First-principles data

Crystal & Space group & System & Functional & Density of states within about 0.2 eV of the Fermi energy [states/eV per atom] \\
\hline
Hf$_{2}$CuGe (010) surface & P2$_{1}$/m & d$_{slab}$ = 11.2 Å & DFT (PBEsol) & 0.905 \\
Mg2Si & P-62m & (10-10) surface, 12.2 Å film & r2SCAN meta-GGA & 0.219 \\